formula & symmetry & functional & result \\
\hline
Ba$_2$Mg$_3$Pt$_2$ & C2/m, no. 12 & DFT (r2SCAN) & colour CIELAB (L*) 78; colour CIELAB (a*) 0.00; colour CIELAB (b*) 10; colour CIELAB (C*) 10 \\
YSCl & Pmmn, no. 59 & r2SCAN+rVV10 & nearest neighbours (Y–Cl) 2.66 Å; nearest neighbours (Y–S) 2.71 Å \\
BaTiF5 & C2/c & r2SCAN+U & largest spin moment within a sphere 0.70 μB; mean spin splitting in the top 1 eV of filled states 0.002 eV; mean spin splitting in the bottom 1 eV of empty states 0.018 eV; best other order less best altermagnet 0.0 meV per magnetic atom \\
Y$_4$IrPd$_2$ & R$\bar{3}$m, no. 166 & DFT (r2SCAN) & interband ε2 (0.5 eV) 48; interband ε2 (0.75 eV) 58; interband ε2 (1 eV) 40; interband ε2 (1.25 eV) 25; interband ε2 (1.5 eV) 15; interband ε2 (2 eV) 12 \\